formula & symmetry & system & theory & remark & result \\
\hline
orthorhombic CsCrI$_3$ (cesium chromium triiodide) & Pbcn, orthorhombic & - & PBEsol+DMFT & - & largest lasting moment of a d shell in the paramagnet 4.000 μB; largest instantaneous moment of a d shell 4.072 μB \\
tetragonal Co$_3$Ti & I4/mmm, tetragonal & - & PBEsol+DMFT & - & largest lasting moment of a d shell in the paramagnet 0.432 μB; mass enhancement of the quasiparticles 1.696 \\
rhombohedral CoW & R$\bar{3}$m, rhombohedral & (10$\bar{1}$0) slab, 3.9 Å thick film & PBEsol+DMFT & - & largest lasting moment of a d shell in the paramagnet 0.786 μB; largest instantaneous moment of a d shell 1.623 μB; mass enhancement of the quasiparticles 1.776 \\
spinel Mn ferrite & - & Ru substitutional on Fe (Ru$_{Fe}$), site fraction 1/8 & PBEsol+DMFT & - & largest lasting moment of a d shell in the paramagnet 4.807 μB; largest instantaneous moment of a d shell 4.826 μB \\
tetragonal Ru$_5$CrSi$_4$ & P4/mmm, tetragonal & - & PBEsol+DMFT & not the ground state & largest lasting moment of a d shell in the paramagnet 1.931 μB; largest instantaneous moment of a d shell 2.743 μB \\
tetragonal FeW$_2$Ta$_3$ & P4/mmm, tetragonal & - & PBEsol+DMFT & - & largest lasting moment of a d shell in the paramagnet 0.517 μB; largest instantaneous moment of a d shell 1.828 μB \\
stannite copper zinc tin sulfide & - & Ru substitutional on Zn (Ru$_{Zn}$), site fraction 1/5 & PBEsol+DMFT & - & largest lasting moment of a d shell in the paramagnet 0.909 μB; largest instantaneous moment of a d shell 1.644 μB \\
cubic Al$_{12}$Co & Im$\bar{3}$, cubic & (001) slab, 3.7 Å thick film & PBEsol+DMFT & - & largest lasting moment of a d shell in the paramagnet 0.119 μB; largest instantaneous moment of a d shell 1.389 μB; mass enhancement of the quasiparticles 1.057 \\